MACE-MPA-0 (machine-learned potential) gives tetragonal Cd5Se4Te (I4/mmm, tetragonal) (remark: without LO-TO splitting) a highest phonon wavenumber at q = 0 (without LO–TO splitting) of 144 1/cm.

HSE06+D3 predicts that C5H4N2O3Se2 (P-1) has a computed band gap of 3.2 eV.